ScHfPtPd (F-43m), neutral Pt on the Hf site, calculated in a cell of 32 atoms; DFT-r2SCAN; mean outward shift of the defect site's first shell of neighbours 0.255 Å; largest shift of a host atom 0.304 Å